| Crystal | Symmetry | System | Functional | Result |
|---|---|---|---|---|
| L12 Au3Ag(111) slab | Pm-3m | - | r2SCAN meta-GGA | surface formation energy 0.91 J m⁻² |
| AuCsTe(001) slab | Pmma | - | r2SCAN+rVV10 | ionisation energy 3.62 eV |
| BiAl2P | I-42d | - | r2SCAN+rVV10 | bulk elastic modulus 66 GPa |
| Ti4CdN3 | P6_3/mmc | - | r2SCAN meta-GGA | rigidity modulus 113 GPa; tensile modulus 283 GPa |
| Zr8CN7 | Fm-3m | NSP calculation | r2SCAN meta-GGA | formation enthalpy -1.84 eV/atom |
| MgCd2Se3 | Imm2 | (010) surface | r2SCAN+rVV10 | surface formation energy 0.49 J m⁻² |
| Sc6GeTe5 | C2/m | - | r2SCAN+rVV10 | rigidity modulus 39 GPa; tensile modulus 99 GPa |
| V3SiC2 | P6_3/mmc | - | r2SCAN meta-GGA | average volume per atom 10.4 Å³/atom |